Calculated properties

SbIn3O6 [R3]
functional: PBE
hole mass (harmonic mean over directions): 1.869 m_e

rhombohedral LiVO₃ (lithium metavanadate) [R-3, rhombohedral]
functional: PBEsol
hole mass (harmonic mean over directions): 1.845 m_e